compound  space group  system  theory  remark  result
Cd₃B₂Ge₃C₂  P6̄m2  under 1.5 GPa pressure  SCAN  -  density of states within about 0.2 eV of the Fermi level 0.316 states/eV per atom
zinc germanium arsenide  R3m  under +5.4% shear between [11̄00] and [0001]  DFT (PBE)  doubtful: the k-mesh, or the interpolation on it, may be too coarse  density of states within about 0.2 eV of the Fermi level 0.155 states/eV per atom; mean Fermi velocity 4.565 10⁵ m/s
nickel monoaluminide  P6̄m2  -  DFT-LDA  -  density of states within about 0.2 eV of the Fermi level 0.375 states/eV per atom; mean Fermi velocity 6.346 10⁵ m/s
ordered Si₀.₅Ge₀.₃Sn₀.₂  R3m  +0.75% (0001) biaxial strain  r2SCAN+rVV10  -  density of states within about 0.2 eV of the Fermi level 0.037 states/eV per atom
WNbS₂Se₂  P3m1  -3% (0001) biaxial strain  GFN1-xTB (tight binding)  -  density of states within about 0.2 eV of the Fermi level 0.743 states/eV per atom; energy relative to the unstrained cell 17.18 meV/atom; mean in-plane stress, positive in tension -5.393 GPa
Mo₃Fe₃AlGe  Pm  +2.4% (010) biaxial strain  DFT (PBE)  -  density of states within about 0.2 eV of the Fermi level 0.723 states/eV per atom; spin polarisation near the Fermi level -4.49 %; largest spin moment on one atom 2.240 μB; energy relative to the unstrained cell 13.96 meV/atom; mean in-plane stress, positive in tension 6.678 GPa
NbZr2O6  P-3m1  -  LAK  doubtful: the average over energy may be far from the value at the Fermi level itself, and can even change the other way  density of states within about 0.2 eV of the Fermi level 0.729 states/eV per atom
Bi₂RuAlO₆  I4/m  -  r2SCAN meta-GGA  -  density of states within about 0.2 eV of the Fermi level 0.458 states/eV per atom; spin polarisation near the Fermi level -95.24 %; largest spin moment on one atom 0.814 μB
MoNbS₄  P6̄m2  -  RPBE  -  density of states within about 0.2 eV of the Fermi level 0.428 states/eV per atom
NbW₃  Cmmm  -  r2SCAN+SOC  -  density of states within about 0.2 eV of the Fermi level 0.362 states/eV per atom; mean Fermi velocity 7.290 10⁵ m/s
TaW₂  Fmmm  +1.5% axial strain along [010] at fixed cross-section  DFT (PBE)  -  density of states within about 0.2 eV of the Fermi level 0.468 states/eV per atom; mean Fermi velocity 7.335 10⁵ m/s; energy relative to the unstrained cell 4.220 meV/atom; uniaxial stress, positive in tension 5.464 GPa
W₆RhPt  P4/mmm  -1% (001) biaxial strain  r2SCAN meta-GGA  -  density of states within about 0.2 eV of the Fermi level 0.818 states/eV per atom; energy relative to the unstrained cell 2.479 meV/atom; mean in-plane stress, positive in tension -2.856 GPa
AgNiAsCl  R3m  -  r2SCAN meta-GGA  -  density of states within about 0.2 eV of the Fermi level 0.663 states/eV per atom; mean Fermi velocity 2.798 10⁵ m/s
AgInV2O6  P4/mmm  at 16 GPa  r2SCAN meta-GGA  -  density of states within about 0.2 eV of the Fermi level 0.293 states/eV per atom; spin polarisation near the Fermi level 34.78 %
Ga₂AlNAs₂  P3m1  +1.5% (0001) biaxial strain, out-of-plane dimension fixed  PBEsol+D3(BJ)  -  density of states within about 0.2 eV of the Fermi level 0.106 states/eV per atom
LaHg₂  P6/mmm  -  PBEsol+SOC  -  density of states within about 0.2 eV of the Fermi level 0.687 states/eV per atom; mean Fermi velocity 5.347 10⁵ m/s